We ran DFT-r2SCAN on Sr substituting for Ba in Ba2PdCuAl6 (space group R-3m) (1 in 8) and found that its density of electronic states g(E) within roughly 0.4 eV on either side of the Fermi level is 0.269 states/eV per atom.